First-principles data

According to DFT (r2SCAN), ZnP3O9 (space group Cc) has a magnetization of 0.072 T and a spin polarization at the Fermi level of -100 %.

At the r²SCAN+U level, Mg₇FeSi₄O₁₆ (space group P-1) shows a magnetization M of 0.14 μB per atom.